Simulation summary

Cd3Se2Te (space group #186), Sb-on-Cd substitution (Sb_Cd) (next to 4 Se), 1/18 substitution
functional: r2SCAN meta-GGA
remark: doubtful: the moment doesn't fit the electron count, so bands are partly filled on this k-mesh
total spin moment ms of the cell: 0.778 μB
largest single-site spin moment (m_max): 0.207 μB

ruthenium cobalt silicide RuCoSi2 (space group #4)
functional: PET-OMat-S (machine-learned potential)
incompressibility: 203 GPa

GeSb2Se2Te2 (space group #160), two-dimensional crystal, 2L
functional: HSEsol
remark: doubtful: the step to a band edge, which was taken from another method's bands, may not hold here
ionization energy: 4.91 eV

(0001) alpha-Al2O3 surface (space group #167), 4.4 Å thin film
functional: HSE06@PBE
ionization energy: 6.92 eV

SnGeO4 (space group Cmmm), neutral Sn vacancy, 24-atom cell
functional: DFT (PBEsol)
remark: doubtful: the moment doesn't fit the electron count, so bands are partly filled on this k-mesh
total spin moment ms of the cell: 2.22 μB
largest single-site spin moment (m_max): 0.632 μB

SiGe7 (space group Pmm2), neutral Ge interstitial, 32-atom cell
functional: rVV10
calculated HOMO-LUMO gap: 0.000 eV

scandium indium telluride ScIn3Te4 (space group #121), (1 0 0) surface plane, 4.1 Å thin film
functional: DFT (PBE)
remark: doubtful: it includes the strain energy of another functional's geometry
surface energy σ: 0.09 J m-2

Ge5Si (space group Cm), neutral Ge-on-Si antisite, under +1.5% of biaxial strain in the (11-20) plane ({110} on the underlying cubic axes), 24-atom cell, Ge-rich
functional: revTPSS
remark: doubtful: it includes the strain energy of another functional's geometry
formation energy E_f: 0.08 eV

ordered Ge0.5Si0.5O2 (space group #5)
functional: PBE+D3(BJ)
effective mass of electrons: 0.65 m0

rhombohedral Sb (space group R-3m), Te substituting for Sb, 1 in 32
functional: PET-MAD-S 1.6 (machine-learned potential)
ΔE_sub: 0.19 eV

ordered Hf0.75Zr0.25S2 (space group #12), Br-on-S substitution (Br_S) (site 1 of 4), dopant: Br, 12.5%
functional: TASK
remark: doubtful
total spin moment ms of the cell: 0.485 μB
largest single-site spin moment (m_max): 0.161 μB

chromium bromide CrBr3, two-dimensional crystal
functional: DFT (PBE)
enthalpy of formation: -0.93 eV/atom